Simulation summary

Compound, Symmetry, Functional, Cell volume per atom [Å^3/atom]
Pd2InSe3, P-3m1, r2SCAN+rVV10, 20.7